Computed values

| compound | space group | theory | CIE 1976 lightness | a* | b* coordinate in CIELAB colour space | chroma in the CIE L*a*b* colour space |
|---|---|---|---|---|---|---|
| CoNi$_{2}$InC | P4/mmm | r2SCAN | 71 | 0.00 | 11 | 11 |